Relaxed structures from a DFT study of interstitial H at the threading mixed (a+c) dislocation in AlN (P63mc)

They can include metastable forms and reference structures, such as a clean host or a free molecule. Learned potentials proposed many of the starting structures, and made any amorphous part.

The defect in the dipole's cell (Al336HN336, charge -3), relaxed in r2SCAN:
673
Lattice="18.421 -18.8895 1.8583 18.7425 18.8895 -2.6399 0 0 9.9566" pbc="T T T"
N 21.317 8.983 -1.511
N 22.91 11.65 -1.513
Al 27.483 7.227 -1.377
N 19.849 11.702 -1.387
N 16.719 11.766 -1.434
Al 25.939 9.844 -1.242
Al 13.474 10.008 -1.22
N 18.565 14.434 -1.155
N 21.613 14.375 -1.227
Al 24.437 7.194 -1.067
N 15.478 14.549 -1.133
Al 26.073 4.553 -1.04
Al 15.097 7.239 -1.027
Al 22.879 9.865 -0.977
Al 24.473 12.514 -0.985
Al 23.035 4.512 -0.853
Al 18.25 7.231 -0.891
Al 21.365 7.202 -0.907
Al 16.643 9.95 -0.94
Al 19.785 9.902 -0.872
Al 15.147 12.733 -0.864
N 20.44 17.11 -0.904
Al 16.822 4.536 -0.817
Al 19.949 4.527 -0.784
Al 21.42 12.57 -0.78
N 17.372 17.19 -0.834
Al 31.363 1.193 -0.665
Al 24.833 1.833 -0.714
Al 18.311 12.621 -0.737
Al 34.498 1.028 -0.576
Al 18.662 1.833 -0.602
Al 21.75 1.821 -0.634
Al 29.561 -0.602 -0.539
Al 20.132 15.294 -0.5
Al 17.054 15.361 -0.437
N 31.914 4.708 -0.219
Al 18.949 18.027 -0.182
Al 9.443 0.461 -0.069
Al 33.412 3.697 -0.052
N 7.086 4.401 -0.023
Al 6.562 0.78 0.073
Al 3.506 0.871 0.101
Al 13.171 -3.677 0.245
Al 30.28 -6.091 0.277
N 8.811 7.063 0.255
N 10.358 9.84 0.345
Al 5.425 3.533 0.397
N 28.999 4.621 0.383
N 10.37 4.262 0.459
N 27.447 7.233 0.504
Al 8.617 3.436 0.594
N 11.957 7.109 0.604
N 25.905 9.869 0.643
Al 11.764 -6.379 0.732
N 8.733 -4.675 0.663
Al 7.178 6.195 0.676
N 13.515 9.953 0.698
N 7.18 -7.286 0.822
Al 30.586 3.817 0.764
N 26.061 4.54 0.842
N 24.42 7.199 0.821
N 13.668 4.419 0.94
Al 29.029 6.37 0.938
N 15.12 7.208 0.887
N 22.861 9.88 0.916
N 24.43 12.553 0.902
Al 10.251 -9.031 1.005
Al 10.282 -3.88 1.03
N 23.041 4.503 1.04
Al 10.357 6.129 1.003
N 18.266 7.218 1.013
N 21.367 7.199 0.99
N 16.668 9.938 0.968
N 19.788 9.904 1.028
N 15.178 12.713 1.039
N 32.75 -1.49 1.123
N 27.918 1.924 1.066
N 16.843 4.509 1.092
N 19.964 4.512 1.117
Al 11.923 8.991 1.117
Al 27.476 8.985 1.072
N 21.398 12.594 1.117
Al 8.749 -6.424 1.232
N 5.853 -4.585 1.203
N 31.372 1.413 1.226
N 24.845 1.815 1.185
N 18.317 12.628 1.167
N 29.565 -0.605 1.327
N 34.517 1.089 1.324
N 12.492 1.621 1.318
N 15.59 1.775 1.297
N 18.679 1.813 1.3
N 21.764 1.806 1.266
Al 25.991 6.322 1.326
Al 13.488 11.837 1.26
N 23.554 -0.9 1.45
N 26.623 -0.856 1.408
Al 27.645 3.713 1.399
Al 13.547 6.278 1.384
Al 24.415 8.969 1.394
Al 15.058 9.057 1.431
N 20.118 15.334 1.395
N 7.812 -1.974 1.519
N 17.41 -0.906 1.549
N 20.482 -0.898 1.493
Al 12.148 3.455 1.52
Al 22.93 6.298 1.548
N 17.113 15.397 1.455
N 4.76 -1.837 1.645
N 11.313 -1.33 1.635
N 14.334 -0.985 1.63
Al 24.618 3.619 1.626
Al 16.701 6.336 1.58
Al 19.832 6.32 1.629
Al 18.213 9.029 1.588
Al 21.334 8.987 1.571
Al 22.924 11.642 1.575
Al 16.685 11.752 1.627
N 22.319 -14.395 1.721
N 19.197 -3.604 1.724
N 22.265 -3.615 1.669
N 25.345 -3.603 1.671
N 28.448 -3.535 1.713
Al 32.359 -3.331 1.666
Al 15.308 3.6 1.698
Al 21.541 3.613 1.733
Al 19.84 11.687 1.691
N 18.929 18.077 1.713
N 19.211 -14.333 1.755
N 20.897 -6.318 1.838
N 24.002 -6.338 1.832
Al 7.406 -3.755 1.76
Al 34.333 -0.74 1.777
Al 31.329 -0.562 1.841
N 9.415 0.49 1.793
Al 26.454 0.966 1.818
Al 18.437 3.628 1.757
N 33.395 3.788 1.821
N 16.157 -14.265 1.925
N 24.057 -11.756 1.905
N 20.918 -11.691 1.871
N 22.516 -9.033 1.897
N 27.133 -6.317 1.932
N 16.148 -3.623 1.857
Al 20.26 0.914 1.943
Al 23.351 0.913 1.891
Al 29.52 1.266 1.863
Al 18.561 14.401 1.926
Al 21.604 14.353 1.858
Al 18.848 -17.963 2.009
N 17.827 -11.642 1.992
N 25.651 -9.065 1.981
N 19.408 -8.992 1.951
N 17.818 -6.3 1.952
Al 4.431 -3.646 2.026
N 6.571 0.817 1.962
Al 14.116 0.848 1.999
N 3.527 0.9 1.999
Al 17.179 0.912 1.971
Al 15.467 14.545 1.95
N 16.334 -8.97 2.144
N 13.144 -3.753 2.111
Al 22.062 -1.8 2.128
Al 25.149 -1.782 2.096
Al 28.25 -1.715 2.061
Al 33.02 2.008 2.074
Al 20.728 -15.297 2.242
N 14.766 -6.336 2.194
N 30.309 -6.304 2.19
Al 18.987 -1.794 2.18
Al 11.174 0.531 2.175
Al 20.412 17.083 2.173
Al 17.346 17.158 2.239
Al 17.664 -15.247 2.339
N 14.773 -11.591 2.281
Al 20.763 -4.508 2.335
Al 23.849 -4.512 2.313
Al 15.927 -1.814 2.273
Al 9.486 -1.472 2.343
Al 6.362 -1.017 2.306
N 5.448 3.566 2.304
Al 22.458 -12.625 2.42
Al 22.466 -7.223 2.444
Al 17.711 -4.5 2.439
Al 26.971 -4.467 2.36
Al 12.889 -1.964 2.401
Al 3.274 -0.921 2.386
Al 19.363 -12.581 2.468
Al 20.961 -9.909 2.498
Al 24.075 -9.946 2.512
N 13.262 -8.972 2.475
Al 19.378 -7.201 2.508
Al 25.594 -7.224 2.497
N 8.634 3.438 2.486
N 30.444 3.712 2.545
Al 17.885 -9.881 2.628
N 11.714 -6.345 2.61
Al 30.165 -4.38 2.556
N 7.198 6.204 2.584
Al 16.308 -12.538 2.675
N 11.725 -11.602 2.707
Al 27.215 -9.976 2.676
Al 16.331 -7.199 2.699
Al 28.742 -7.176 2.693
Al 14.706 -4.549 2.658
Al 8.195 1.6 2.655
Al 5.116 1.741 2.679
Al 2.035 1.805 2.704
N 10.156 -3.663 2.798
N 28.965 6.336 2.818
Al 14.836 -9.852 2.907
N 10.204 -9.003 2.886
Al 31.966 4.614 2.869
N 10.408 6.116 2.926
Al 13.291 -7.214 3.031
Al 7.087 4.369 3.041
N 11.962 8.95 3.036
N 27.428 8.962 2.955
Al 13.302 -12.477 3.092
N 8.696 -6.368 3.111
Al 11.709 -4.561 3.125
N 25.934 6.295 3.212
N 13.545 11.802 3.175
Al 11.785 -9.867 3.299
N 27.54 3.647 3.267
N 13.58 6.249 3.295
Al 8.784 7.068 3.319
N 15.09 9.035 3.344
N 24.378 8.955 3.283
N 12.135 3.454 3.414
N 22.889 6.278 3.443
Al 10.334 9.869 3.419
Al 10.266 -7.261 3.479
N 32.656 -3.162 3.453
N 24.549 3.585 3.519
Al 10.407 4.301 3.543
Al 29.132 4.567 3.513
N 16.704 6.314 3.487
N 19.812 6.301 3.53
N 18.223 9.02 3.492
N 21.319 8.982 3.467
N 22.911 11.649 3.465
N 16.729 11.754 3.54
N 7.31 -3.667 3.625
N 15.29 3.572 3.605
N 21.493 3.585 3.633
Al 27.499 7.205 3.599
N 19.852 11.7 3.592
N 34.35 -0.65 3.653
N 31.367 -0.494 3.703
N 26.385 0.931 3.721
N 29.459 1.216 3.726
N 18.405 3.6 3.661
Al 11.939 7.141 3.665
Al 25.945 9.836 3.736
Al 8.855 -4.635 3.781
N 20.211 0.882 3.844
N 23.291 0.88 3.792
Al 13.475 9.99 3.758
N 18.57 14.428 3.828
N 21.616 14.374 3.752
N 18.871 -17.929 3.911
Al 7.23 -7.274 3.92
N 4.378 -3.598 3.916
N 14.089 0.809 3.894
N 17.142 0.875 3.87
N 33.027 2.071 3.945
Al 26.084 4.55 3.939
Al 24.443 7.191 3.912
N 15.483 14.51 3.86
N 22.012 -1.831 4.028
N 25.1 -1.809 3.998
N 28.214 -1.724 3.961
N 11.155 0.557 4.05
Al 13.644 4.472 4.001
Al 15.098 7.233 3.952
Al 16.647 9.94 4.036
Al 22.882 9.863 4.002
Al 24.475 12.512 3.993
N 20.747 -15.268 4.144
N 18.939 -1.828 4.078
Al 23.038 4.512 4.125
Al 18.252 7.228 4.087
Al 21.368 7.201 4.072
Al 19.787 9.9 4.106
Al 15.158 12.689 4.096
N 20.437 17.111 4.075
N 17.361 17.197 4.146
N 17.675 -15.207 4.231
N 20.716 -4.534 4.232
N 23.796 -4.54 4.214
N 15.882 -1.855 4.169
Al 32.761 -1.553 4.207
N 9.432 -1.37 4.242
N 6.312 -0.961 4.207
Al 27.875 1.973 4.183
Al 16.822 4.535 4.162
Al 19.95 4.526 4.194
Al 18.315 12.616 4.242
Al 21.422 12.569 4.198
N 22.465 -12.606 4.322
N 22.439 -7.237 4.346
Al 5.868 -4.607 4.302
N 17.66 -4.531 4.331
N 26.879 -4.501 4.258
N 12.87 -2.021 4.278
N 3.235 -0.872 4.284
Al 31.334 1.307 4.28
Al 21.748 1.821 4.344
Al 24.827 1.833 4.265
N 19.36 -12.559 4.363
N 20.946 -9.904 4.396
N 24.072 -9.95 4.417
N 25.572 -7.252 4.407
N 19.343 -7.213 4.402
N 29.894 -4.559 4.383
Al 29.611 -0.59 4.387
Al 34.499 1.046 4.418
Al 12.495 1.694 4.388
Al 15.576 1.81 4.372
Al 18.662 1.832 4.377
N 17.86 -9.872 4.519
N 14.639 -4.586 4.541
Al 23.549 -0.883 4.528
Al 26.629 -0.836 4.479
N 8.147 1.663 4.546
Al 20.136 15.294 4.477
Al 17.067 15.363 4.52
Al 17.374 -17.015 4.638
N 16.294 -12.507 4.559
N 27.222 -10.008 4.591
N 28.715 -7.261 4.602
N 16.281 -7.213 4.586
Al 7.757 -2.047 4.619
Al 17.398 -0.882 4.627
Al 20.471 -0.882 4.571
N 5.082 1.788 4.577
N 2.004 1.851 4.604
Al 22.254 -3.601 4.747
Al 25.334 -3.586 4.746
Al 4.728 -1.868 4.723
Al 11.284 -1.208 4.731
Al 14.323 -0.941 4.707
N 31.864 4.691 4.731
Al 19.242 -14.368 4.84
Al 22.337 -14.422 4.797
N 14.794 -9.856 4.791
Al 19.19 -3.589 4.806
Al 28.46 -3.55 4.778
Al 18.942 18.027 4.792
N 13.231 -7.241 4.914
Al 20.897 -6.306 4.916
Al 23.999 -6.32 4.905
Al 16.15 -3.6 4.944
Al 9.443 0.461 4.91
Al 33.392 3.721 4.931
Al 16.205 -14.31 5.019
N 13.255 -12.485 4.963
Al 24.054 -11.76 4.976
Al 20.932 -11.703 4.95
Al 19.421 -8.992 5.033
Al 22.517 -9.027 4.972
Al 25.642 -9.05 5.048
Al 17.826 -6.291 5.037
Al 27.134 -6.279 4.992
N 11.62 -4.641 4.992
N 7.087 4.402 4.956
Al 17.859 -11.66 5.079
Al 6.562 0.78 5.051
Al 3.507 0.871 5.08
N 11.736 -9.887 5.18
Al 16.359 -8.976 5.234
Al 30.248 -6.169 5.227
Al 13.17 -3.679 5.224
N 8.813 7.066 5.235
Al 14.786 -6.321 5.29
N 10.361 9.852 5.33
Al 14.821 -11.627 5.381
N 10.207 -7.292 5.358
Al 5.425 3.534 5.376
N 10.371 4.263 5.438
N 29.045 4.56 5.373
N 27.456 7.216 5.476
Al 13.303 -8.994 5.57
N 8.734 -4.679 5.64
Al 8.618 3.436 5.573
N 11.957 7.111 5.583
N 25.908 9.863 5.62
Al 11.764 -6.382 5.71
Al 7.178 6.197 5.655
N 13.511 9.962 5.678
Al 11.787 -11.644 5.813
N 7.183 -7.291 5.8
N 26.075 4.529 5.821
N 24.426 7.194 5.8
Al 30.624 3.684 5.851
N 13.668 4.419 5.918
Al 29.038 6.329 5.902
N 15.118 7.209 5.866
N 16.667 9.937 5.945
N 22.862 9.879 5.894
N 24.43 12.551 5.88
Al 10.256 -9.039 5.986
Al 10.283 -3.884 6.008
N 23.044 4.502 6.019
Al 10.357 6.13 5.982
N 18.266 7.218 5.992
N 21.368 7.199 5.968
Al 27.48 8.972 6.046
N 19.787 9.905 6.006
N 15.176 12.712 6.012
N 32.753 -1.533 6.09
N 31.22 1.829 6.059
N 27.927 1.889 6.077
N 16.843 4.509 6.07
N 19.965 4.513 6.095
Al 11.923 8.993 6.098
N 18.31 12.63 6.147
N 21.396 12.594 6.096
Al 8.751 -6.428 6.211
N 5.854 -4.587 6.182
N 21.762 1.807 6.244
N 24.842 1.813 6.164
Al 13.478 11.846 6.241
N 29.592 -0.631 6.282
N 34.466 1.105 6.32
N 12.492 1.621 6.297
N 15.59 1.775 6.275
N 18.679 1.813 6.279
Al 25.999 6.314 6.303
N 23.549 -0.899 6.427
N 26.607 -0.853 6.377
Al 27.664 3.689 6.378
Al 13.547 6.279 6.363
Al 24.417 8.966 6.371
Al 15.055 9.059 6.41
N 20.11 15.335 6.372
N 17.092 15.404 6.414
N 17.358 -16.956 6.536
Al 32.423 -3.394 6.454
N 7.812 -1.975 6.497
N 17.409 -0.906 6.527
N 20.481 -0.898 6.471
Al 12.148 3.456 6.498
Al 22.932 6.297 6.525
Al 21.334 8.987 6.549
N 22.26 -3.614 6.648
N 25.333 -3.601 6.649
N 4.759 -1.838 6.623
N 11.313 -1.329 6.614
N 14.334 -0.985 6.608
Al 24.623 3.617 6.603
Al 16.7 6.337 6.559
Al 19.832 6.32 6.608
Al 18.213 9.028 6.567
Al 22.924 11.642 6.553
Al 16.682 11.743 6.612
N 22.319 -14.394 6.7
N 19.211 -14.33 6.735
Al 7.407 -3.756 6.738
N 19.195 -3.604 6.703
N 28.39 -3.513 6.674
Al 34.299 -0.729 6.732
Al 15.308 3.601 6.676
Al 18.437 3.628 6.735
Al 21.543 3.614 6.712
Al 19.838 11.688 6.67
N 18.928 18.076 6.689
N 20.918 -11.69 6.849
N 20.896 -6.318 6.816
N 24.001 -6.337 6.811
N 16.147 -3.624 6.835
N 9.414 0.49 6.772
Al 26.449 0.964 6.8
Al 29.584 1.203 6.82
N 33.376 3.825 6.814
Al 21.599 14.353 6.837
N 16.152 -14.257 6.905
N 24.058 -11.755 6.884
N 19.408 -8.992 6.929
N 22.516 -9.033 6.875
N 17.817 -6.301 6.93
N 27.132 -6.308 6.909
N 6.569 0.817 6.941
Al 17.178 0.912 6.95
Al 20.259 0.915 6.922
Al 23.349 0.913 6.87
Al 18.553 14.405 6.903
Al 15.525 14.493 6.939
Al 18.848 -17.962 6.99
N 17.826 -11.64 6.97
N 25.652 -9.063 6.959
Al 4.433 -3.647 7.005
Al 28.203 -1.695 7.025
Al 31.158 -1.251 6.967
Al 14.115 0.848 6.978
N 3.523 0.9 6.978
Al 32.931 2.045 7.021
N 16.331 -8.972 7.122
N 30.307 -6.266 7.132
N 13.143 -3.753 7.089
Al 22.058 -1.8 7.106
Al 25.138 -1.781 7.074
Al 20.727 -15.296 7.221
N 14.764 -6.336 7.173
Al 18.986 -1.794 7.159
Al 11.173 0.532 7.154
Al 20.414 17.084 7.152
Al 17.361 17.156 7.219
Al 17.661 -15.24 7.318
N 14.764 -11.597 7.263
Al 20.76 -4.508 7.314
Al 23.841 -4.513 7.292
Al 26.942 -4.464 7.346
Al 15.926 -1.814 7.251
Al 9.487 -1.474 7.321
Al 6.362 -1.017 7.284
N 5.447 3.566 7.282
Al 19.362 -12.579 7.446
Al 22.458 -12.624 7.399
Al 22.466 -7.223 7.422
Al 17.71 -4.501 7.418
Al 30.019 -4.349 7.408
Al 12.889 -1.964 7.379
Al 3.273 -0.921 7.364
Al 20.96 -9.908 7.476
Al 24.076 -9.945 7.49
N 13.257 -8.974 7.453
Al 19.377 -7.201 7.486
Al 25.594 -7.224 7.473
N 8.633 3.439 7.464
Al 17.884 -9.88 7.606
N 11.712 -6.345 7.588
Al 14.705 -4.549 7.637
Al 8.194 1.601 7.634
N 30.43 3.834 7.638
N 7.2 6.208 7.563
Al 16.306 -12.534 7.654
N 11.72 -11.605 7.688
Al 27.216 -9.97 7.657
Al 16.329 -7.2 7.677
Al 28.746 -7.157 7.671
Al 5.114 1.741 7.657
Al 2.028 1.805 7.682
N 10.155 -3.663 7.776
N 28.939 6.381 7.783
Al 14.831 -9.855 7.884
N 10.203 -9.005 7.865
Al 31.966 4.678 7.872
N 10.41 6.12 7.904
N 27.42 8.976 7.931
Al 13.29 -7.215 8.01
Al 7.087 4.37 8.019
N 11.964 8.959 8.014
Al 13.287 -12.503 8.061
N 8.695 -6.369 8.089
Al 11.707 -4.561 8.103
N 27.529 3.653 8.245
N 25.929 6.298 8.192
N 13.541 11.828 8.153
Al 11.783 -9.873 8.28
N 13.58 6.252 8.273
Al 8.786 7.075 8.297
N 15.087 9.043 8.321
N 24.375 8.957 8.261
N 32.641 -3.214 8.393
N 12.135 3.456 8.392
N 22.886 6.278 8.421
Al 10.343 9.891 8.394
Al 10.264 -7.263 8.457
N 24.545 3.584 8.496
Al 10.408 4.304 8.521
Al 29.074 4.638 8.484
N 16.702 6.317 8.465
N 19.81 6.302 8.509
N 18.219 9.025 8.471
N 7.308 -3.668 8.603
N 34.338 -0.687 8.619
N 15.29 3.573 8.583
N 18.404 3.6 8.639
N 21.491 3.585 8.611
Al 11.939 7.147 8.643
N 31.32 -0.631 8.698
N 26.397 0.93 8.701
N 29.512 1.207 8.716
Al 8.854 -4.636 8.759
H 31.779 -3.604 8.819
N 17.142 0.876 8.848
N 20.212 0.882 8.822
N 23.295 0.88 8.771
N 18.856 -17.927 8.892
Al 7.231 -7.278 8.897
N 4.375 -3.599 8.894
N 28.195 -1.722 8.929
N 14.089 0.81 8.873
N 32.99 2.033 8.914
N 22.012 -1.831 9.007
N 25.097 -1.809 8.977
N 11.155 0.558 9.028
Al 13.644 4.474 8.979
N 20.744 -15.268 9.122
N 15.883 -1.854 9.147
N 18.94 -1.827 9.057
Al 27.899 1.98 9.131
N 17.666 -15.204 9.21
N 20.719 -4.533 9.211
N 23.803 -4.539 9.194
N 26.901 -4.497 9.247
Al 32.799 -1.554 9.238
N 9.432 -1.371 9.221
N 6.312 -0.962 9.185
N 19.36 -12.558 9.341
N 22.465 -12.605 9.3
N 22.441 -7.236 9.324
Al 5.867 -4.609 9.28
N 17.661 -4.529 9.309
N 29.954 -4.49 9.258
N 12.871 -2.02 9.256
N 3.234 -0.872 9.262
N 20.948 -9.903 9.374
N 24.073 -9.949 9.396
N 19.344 -7.211 9.38
N 25.576 -7.25 9.383
Al 12.495 1.695 9.366
Al 15.576 1.811 9.35
N 16.297 -12.498 9.54
N 17.862 -9.869 9.497
N 14.639 -4.584 9.519
Al 23.548 -0.884 9.509
Al 26.62 -0.836 9.47
N 8.147 1.663 9.524
Al 17.351 -17.011 9.612
N 27.228 -9.996 9.57
N 16.283 -7.209 9.564
N 28.74 -7.219 9.581
Al 7.757 -2.048 9.597
Al 17.399 -0.881 9.606
Al 20.472 -0.881 9.55
N 2.002 1.85 9.58
N 5.082 1.787 9.555
Al 22.258 -3.601 9.726
Al 25.344 -3.586 9.73
Al 4.727 -1.869 9.701
Al 11.285 -1.207 9.71
Al 14.323 -0.94 9.685
Al 19.238 -14.368 9.818
Al 22.335 -14.422 9.775
N 14.797 -9.842 9.768
Al 19.192 -3.588 9.784
Al 28.496 -3.546 9.772
N 13.257 -12.448 9.939
Al 20.932 -11.703 9.929
N 13.231 -7.235 9.892
Al 20.898 -6.306 9.895
Al 24.001 -6.32 9.883
Al 16.151 -3.598 9.922
Al 16.202 -14.299 9.997
Al 24.055 -11.759 9.954
Al 19.423 -8.99 10.011
Al 22.517 -9.026 9.951
Al 25.643 -9.048 10.028
Al 17.828 -6.289 10.015
Al 27.134 -6.279 9.976
N 11.619 -4.638 9.97
Al 17.862 -11.656 10.058
N 11.734 -9.872 10.16
Al 16.362 -8.969 10.212
N 10.205 -7.285 10.336
Al 14.788 -6.318 10.268
Al 14.826 -11.609 10.353
Al 13.304 -8.988 10.548
Al 11.776 -11.628 10.782
N 17.35 -16.965 11.507
